Calculations on the first transition state in the aqueous cleavage of the Si-N bond of Si(OH)3-NHSiH3 (a cluster model of silicon nitride) by NH2OH (by its O) (3 further explicit waters, etchant at 1 mol/L, associative path; at this point: Si-O forms) with ωB97M-V/SMD//B3LYP-D4 yield a Wiberg bond order between the central Si and the leaving N of 0.47, a net atomic charge of the silicon centre from intrinsic atomic orbitals of 1.81 e, an IAO-derived partial atomic charge on the N being displaced of -0.95 e and a Si-O WBO (bond being formed) of 0.22.
Calculations on the first transition state (TS1) of aqueous Si–N bond cleavage by H2O, assisted by HF, in the Si(NHSiH₃)₂(OH)-NHSiH₃ cluster model of silicon nitride (3 further explicit waters, etchant at 1 mol/L, associative path; at this point: Si-O forms) with ωB97M-V/SMD//B3LYP-D4 yield a Wiberg bond order between the central Si and the leaving N of 0.50, a net atomic charge of the silicon centre from intrinsic atomic orbitals of 1.80 e, an IAO-derived partial atomic charge on the N being displaced of -0.94 e and a Si-O WBO (bond being formed) of 0.08.
Calculations on the second transition state in the aqueous cleavage of the Si-N bond of SiH(OH)2-NHSiH3 (a cluster model of silicon nitride) by HF with H3O⁺ (3 further explicit waters, etchant at 1 mol/L, its parts already together, associative path; at this point: Si-N breaks) with ωB97M-V/SMD//B3LYP-D4 yield a Wiberg bond order between the central Si and the leaving N of 0.05, a net atomic charge of the silicon centre from intrinsic atomic orbitals of 1.73 e and an IAO-derived partial atomic charge on the N being displaced of -1.02 e.
With ωB97M-V/SMD//B3LYP-D4, we obtain for the first intermediate in the aqueous cleavage of the Si-N bond of Si(NH2)2-NH in the ring Si(NH2)2NH(SiH2NH)2 (a cluster model of silicon nitride) by HF2⁻ (3 further explicit waters, etchant at 1 mol/L, associative path; at this point: adduct) a Wiberg bond order between the central Si and the leaving N of 0.73, a net atomic charge of the silicon centre from intrinsic atomic orbitals of 1.76 e, an IAO-derived partial atomic charge on the N being displaced of -1.19 e and a Wiberg bond order (WBO) of the new silicon–fluorine bond of 0.48.
With ωB97M-V/SMD//B3LYP-D4, we obtain for the intermediate in the aqueous cleavage of the Si-N bond of Si(NHSiH3)(NH2)2-NH2 (a cluster model of silicon nitride) by HF2⁻ (3 further explicit waters, etchant at 1 mol/L, associative path; at this point: adduct) a Wiberg bond order between the central Si and the leaving N of 0.42, a net atomic charge of the silicon centre from intrinsic atomic orbitals of 1.76 e, an IAO-derived partial atomic charge on the N being displaced of -0.78 e and a Wiberg bond order (WBO) of the new silicon–fluorine bond of 0.46.
Calculations on the third transition state for Si–N bond cleavage by aqueous OH⁻ in the silicon nitride cluster model Si(NH₂)F₂-N(SiH₃)₂ (3 further explicit waters, etchant at 1 mol/L, associative path; at this point: Si-O forms and H transfer) with ωB97M-V/SMD//B3LYP-D4 yield a Wiberg bond order between the central Si and the leaving N of 0.67, a net atomic charge of the silicon centre from intrinsic atomic orbitals of 1.89 e, an IAO-derived partial atomic charge on the N being displaced of -1.34 e and a Si-O WBO (bond being formed) of 0.09.
With ωB97M-V/SMD//B3LYP-D4, we obtain for the fourth transition state in the aqueous cleavage of the Si-N bond of SiF3-NHSiH3 (a cluster model of silicon nitride) by OH⁻ with N(CH3)4⁺ (3 further explicit waters, etchant at 1 mol/L, its parts already together, associative path; at this point: Si-N breaks) a Wiberg bond order between the central Si and the leaving N of 0.26, a net atomic charge of the silicon centre from intrinsic atomic orbitals of 1.96 e and an IAO-derived partial atomic charge on the N being displaced of -0.96 e.
With ωB97M-V/SMD//B3LYP-D4, we obtain for the third transition state in the aqueous cleavage of the Si-N bond of Si(OH)2-NH in the ring Si(OH)2NH(SiH2NH)3 (a cluster model of silicon nitride) by acid hydrolysis with H3O⁺ (3 further explicit waters, etchant at 1 mol/L, associative path; at this point: Si-N breaks) a Wiberg bond order between the central Si and the leaving N of 0.24, a net atomic charge of the silicon centre from intrinsic atomic orbitals of 1.84 e and an IAO-derived partial atomic charge on the N being displaced of -0.97 e.
Calculations on the first transition state in the aqueous cleavage of the Si-N bond of Si(NH2)2F-NHSiH3 (a cluster model of silicon nitride) by acid hydrolysis with H3O⁺ (6 further explicit waters, etchant at 1 mol/L, associative path; at this point: Si-O forms) with ωB97M-V/SMD//B3LYP-D4 yield a Wiberg bond order between the central Si and the leaving N of 0.82, a net atomic charge of the silicon centre from intrinsic atomic orbitals of 1.86 e, an IAO-derived partial atomic charge on the N being displaced of -1.20 e and a Si-O WBO (bond being formed) of 0.14.
Calculations on the first intermediate in the aqueous cleavage of the Si-N bond of Si(OH)3-NH2 (a cluster model of silicon nitride) by acid hydrolysis with H3O⁺ (6 further explicit waters, etchant at 1 mol/L, associative path; at this point: adduct) with ωB97M-V/SMD//B3LYP-D4 yield a Wiberg bond order between the central Si and the leaving N of 0.45, a net atomic charge of the silicon centre from intrinsic atomic orbitals of 1.87 e and an IAO-derived partial atomic charge on the N being displaced of -0.76 e.
With ωB97M-V/SMD//B3LYP-D4, we obtain for the third intermediate in the aqueous cleavage of the Si-N bond of Si(OH)3-NH2 (a cluster model of silicon nitride) by NH2O⁻ (3 further explicit waters, etchant at 1 mol/L, associative path; at this point: adduct) a Wiberg bond order between the central Si and the leaving N of 0.37, a net atomic charge of the silicon centre from intrinsic atomic orbitals of 1.82 e and an IAO-derived partial atomic charge on the N being displaced of -0.76 e.
Calculations on the third transition state in the aqueous cleavage of the Si-N bond of Si(NHSiH3)2(OH)-NHSiH3 (a cluster model of silicon nitride) by HF with HCl (3 further explicit waters, etchant at 1 mol/L, its parts already together, associative path; at this point: Si-N breaks) with ωB97M-V/SMD//B3LYP-D4 yield a Wiberg bond order between the central Si and the leaving N of 0.16, a net atomic charge of the silicon centre from intrinsic atomic orbitals of 1.87 e and an IAO-derived partial atomic charge on the N being displaced of -0.99 e.
Calculations on the first transition state in the aqueous cleavage of the Si-N bond of Si(OH)2-NH in the ring Si(OH)2NH(SiH2NH)3 (a cluster model of silicon nitride) by water (3 further explicit waters, in pure water, associative path; at this point: Si-O forms) with ωB97M-V/SMD//B3LYP-D4 yield a Wiberg bond order between the central Si and the leaving N of 0.74, a net atomic charge of the silicon centre from intrinsic atomic orbitals of 1.80 e, an IAO-derived partial atomic charge on the N being displaced of -1.19 e and a Si-O WBO (bond being formed) of 0.19.
Calculations on the fourth transition state in the aqueous cleavage of the Si-N bond of Si(NHSiH3)F2-NHSiH3 (a cluster model of silicon nitride) by water (3 further explicit waters, in pure water, associative path; at this point: Si-N breaks) with ωB97M-V/SMD//B3LYP-D4 yield a Wiberg bond order between the central Si and the leaving N of 0.19, a net atomic charge of the silicon centre from intrinsic atomic orbitals of 1.94 e and an IAO-derived partial atomic charge on the N being displaced of -0.98 e.
With ωB97M-V/SMD//B3LYP-D4, we obtain for the intermediate in the aqueous cleavage of the Si-N bond of Si(NH2)3-N(SiH3)2 (a cluster model of silicon nitride) by OH⁻ with N(CH3)4⁺ (3 further explicit waters, etchant at 1 mol/L, its parts already together, associative path; at this point: adduct) a Wiberg bond order between the central Si and the leaving N of 0.65, a net atomic charge of the silicon centre from intrinsic atomic orbitals of 1.69 e, an IAO-derived partial atomic charge on the N being displaced of -1.31 e and a Wiberg bond order (WBO) of the new silicon–oxygen bond of 0.49.
With ωB97M-V/SMD//B3LYP-D4, we obtain for the first transition state in the aqueous cleavage of the Si-N bond of Si(NH2)3-NH2 (a cluster model of silicon nitride) by HF2⁻ with NH4⁺ (3 further explicit waters, etchant at 1 mol/L, its parts already together, associative path; at this point: Si-F forms) a Wiberg bond order between the central Si and the leaving N of 0.88, a net atomic charge of the silicon centre from intrinsic atomic orbitals of 1.75 e, an IAO-derived partial atomic charge on the N being displaced of -1.03 e and a Si-F WBO (bond being formed) of 0.15.
With ωB97M-V/SMD//B3LYP-D4, we obtain for aqueous Si(CH3)2(NH2)-NHSiH3 (before any attack on the bond shown by the dash) a Wiberg bond order between the central Si and the leaving N of 0.73, a net atomic charge of the silicon centre from intrinsic atomic orbitals of 1.62 e, an IAO-derived partial atomic charge on the N being displaced of -1.20 e, an E(HOMO) of -9.219 eV and a lowest unoccupied MO energy (orbital may be spatially diffuse) of 0.959 eV.
Calculations on the first intermediate in the aqueous cleavage of the Si-N bond of Si(NH2)2(OH)-NHSiH3 (a cluster model of silicon nitride) by HF with H3PO4 (3 further explicit waters, etchant at 1 mol/L, its parts already together, associative path; at this point: adduct) with ωB97M-V/SMD//B3LYP-D4 yield a Wiberg bond order between the central Si and the leaving N of 0.81, a net atomic charge of the silicon centre from intrinsic atomic orbitals of 1.84 e, an IAO-derived partial atomic charge on the N being displaced of -1.18 e and a Wiberg bond order (WBO) of the new silicon–fluorine bond of 0.50.
With ωB97M-V/SMD//B3LYP-D4, we obtain for the second transition state in the aqueous cleavage of the Si-N bond of Si(NH2)2F-NHSiH3 (a cluster model of silicon nitride) by HF2⁻ with NH4⁺ (3 further explicit waters, etchant at 1 mol/L, its parts already together, associative path; at this point: H transfer) a Wiberg bond order between the central Si and the leaving N of 0.83, a net atomic charge of the silicon centre from intrinsic atomic orbitals of 1.88 e and an IAO-derived partial atomic charge on the N being displaced of -1.17 e.
Calculations on the intermediate in the aqueous cleavage of the Si-N bond of Si(NHSiH3)(OSiH3)(OH)-NHSiH3 (a cluster model of silicon oxynitride) by H3PO4 (3 further explicit waters, etchant at 1 mol/L, associative path; at this point: adduct) with ωB97M-V/SMD//B3LYP-D4 yield a Wiberg bond order between the central Si and the leaving N of 0.41, a net atomic charge of the silicon centre from intrinsic atomic orbitals of 1.79 e and an IAO-derived partial atomic charge on the N being displaced of -0.93 e.
Calculations on the second TS of Si-N bond scission by the HF₂⁻ ion in aqueous solution (Si(OH)₃-NHSi(OH)₃ cluster model of silicon nitride) (3 further explicit waters, etchant at 1 mol/L, associative path; at this point: Si-N breaks) with ωB97M-V/SMD//B3LYP-D4 yield a Wiberg bond order between the central Si and the leaving N of 0.22, a net atomic charge of the silicon centre from intrinsic atomic orbitals of 1.93 e and an IAO-derived partial atomic charge on the N being displaced of -1.01 e.
Calculations on the second intermediate in the aqueous cleavage of the Si-N bond of Si(NHSiH3)2(OH)-NHSiH3 (a cluster model of silicon nitride) by OH⁻ with N(CH3)4⁺ (3 further explicit waters, etchant at 1 mol/L, its parts already together, associative path; at this point: adduct) with ωB97M-V/SMD//B3LYP-D4 yield a Wiberg bond order between the central Si and the leaving N of 0.40, a net atomic charge of the silicon centre from intrinsic atomic orbitals of 1.74 e and an IAO-derived partial atomic charge on the N being displaced of -0.95 e.
With ωB97M-V/SMD//B3LYP-D4, we obtain for the intermediate in the aqueous cleavage of the Si-N bond of Si(NHSiH3)3-NH2 (a cluster model of silicon nitride) by water (3 further explicit waters, in pure water, associative path; at this point: adduct) a Wiberg bond order between the central Si and the leaving N of 0.34, a net atomic charge of the silicon centre from intrinsic atomic orbitals of 1.72 e, an IAO-derived partial atomic charge on the N being displaced of -0.77 e and a Wiberg bond order (WBO) of the new silicon–oxygen bond of 0.67.
Calculations on the fifth intermediate in the aqueous cleavage of the Si-N bond of SiH(NH2)2-NHSiH3 (a cluster model of hydrogen-rich nitride or polysilazane) by water (helped by H3PO4) (3 further explicit waters, etchant at 1 mol/L, associative path; at this point: adduct) with ωB97M-V/SMD//B3LYP-D4 yield a Wiberg bond order between the central Si and the leaving N of 0.74, a net atomic charge of the silicon centre from intrinsic atomic orbitals of 1.52 e, an IAO-derived partial atomic charge on the N being displaced of -1.18 e and a Wiberg bond order (WBO) of the new silicon–oxygen bond of 0.77.
Calculations on TS3 (Si–N hydrolysis assisted by H₃PO₄, Si nitride model cluster Si(NH₂)₃-NHSiF₃, aqueous phase) (3 further explicit waters, etchant at 1 mol/L, associative path; at this point: 2 H transfers) with ωB97M-V/SMD//B3LYP-D4 yield a Wiberg bond order between the central Si and the leaving N of 0.72, a net atomic charge of the silicon centre from intrinsic atomic orbitals of 1.74 e and an IAO-derived partial atomic charge on the N being displaced of -1.21 e.
With ωB97M-V/SMD//B3LYP-D4, we obtain for the second intermediate in the aqueous cleavage of the Si-N bond of Si(NHSiH3)2(NH2)-NHSiH3 (a cluster model of silicon nitride) by F⁻ (3 further explicit waters, etchant at 1 mol/L, associative path; at this point: adduct) a Wiberg bond order between the central Si and the leaving N of 0.42, a net atomic charge of the silicon centre from intrinsic atomic orbitals of 1.74 e, an IAO-derived partial atomic charge on the N being displaced of -0.96 e and a Wiberg bond order (WBO) of the new silicon–fluorine bond of 0.44.
With ωB97M-V/SMD//B3LYP-D4, we obtain for the third intermediate in the aqueous cleavage of the Si-N bond of Si(NH2)3-N(SiH3)2 (a cluster model of silicon nitride) by water (helped by H3PO4) (3 further explicit waters, etchant at 1 mol/L, associative path; at this point: adduct) a Wiberg bond order between the central Si and the leaving N of 0.73, a net atomic charge of the silicon centre from intrinsic atomic orbitals of 1.75 e, an IAO-derived partial atomic charge on the N being displaced of -1.34 e and a Wiberg bond order (WBO) of the new silicon–oxygen bond of 0.81.
With ωB97M-V/SMD//B3LYP-D4, we obtain for the second transition state in the aqueous cleavage of the Si-N bond of SiCl(OH)2-NHSiH3 (a cluster model of nitride with leftover Cl) by HF with H3O⁺ (3 further explicit waters, etchant at 1 mol/L, its parts already together, associative path; at this point: Si-N breaks) a Wiberg bond order between the central Si and the leaving N of 0.20, a net atomic charge of the silicon centre from intrinsic atomic orbitals of 1.78 e and an IAO-derived partial atomic charge on the N being displaced of -0.99 e.
Calculations on transition state 3 for aqueous-phase rupture of the Si–N bond by H₃PO₄ in a Si(NH₂)₂F-NHSiH₃ cluster representing silicon nitride (2 further explicit waters, etchant at 1 mol/L, associative path; at this point: Si-O forms) with ωB97M-V/SMD//B3LYP-D4 yield a Wiberg bond order between the central Si and the leaving N of 0.78, a net atomic charge of the silicon centre from intrinsic atomic orbitals of 1.85 e, an IAO-derived partial atomic charge on the N being displaced of -1.20 e and a Si-O WBO (bond being formed) of 0.07.
With ωB97M-V/SMD//B3LYP-D4, we obtain for the third intermediate in the aqueous cleavage of the Si-N bond of Si(NHSiH3)3-NH2 (a cluster model of silicon nitride) by water (helped by H2SO4) (3 further explicit waters, etchant at 1 mol/L, its parts already together, associative path; at this point: adduct) a Wiberg bond order between the central Si and the leaving N of 0.42, a net atomic charge of the silicon centre from intrinsic atomic orbitals of 1.73 e, an IAO-derived partial atomic charge on the N being displaced of -0.76 e and a Wiberg bond order (WBO) of the new silicon–oxygen bond of 0.74.
With ωB97M-V/SMD//B3LYP-D4, we obtain for the intermediate in the aqueous cleavage of the Si-N bond of Si(OH)3-NH2 (a cluster model of silicon nitride) by H3PO4 (4 further explicit waters, etchant at 1 mol/L, associative path; at this point: adduct) a Wiberg bond order between the central Si and the leaving N of 0.43, a net atomic charge of the silicon centre from intrinsic atomic orbitals of 1.86 e and an IAO-derived partial atomic charge on the N being displaced of -0.77 e.
With ωB97M-V/SMD//B3LYP-D4, we obtain for the first transition state in the aqueous cleavage of the Si-N bond of Si(NH2)2F-NHSiH3 (a cluster model of silicon nitride) by water (helped by H2PO4⁻) (3 further explicit waters, etchant at 1 mol/L, associative path; at this point: Si-O forms) a Wiberg bond order between the central Si and the leaving N of 0.79, a net atomic charge of the silicon centre from intrinsic atomic orbitals of 1.86 e, an IAO-derived partial atomic charge on the N being displaced of -1.20 e and a Si-O WBO (bond being formed) of 0.10.